Computed values

A Mo substitutional on Sn (MoSn) in α-tin(II) oxide (P4/nmm, No. 129) was studied in HSE06, where its nearest-neighbour Mo–O distance, charge state +1 equals 1.95 Å, its off-center displacement of Mo (charge state +1) equals 0.34 Å, its nearest-neighbour Mo–O distance, charge state 0 equals 2.08 Å and its off-center displacement of Mo (charge state 0) equals 0.45 Å.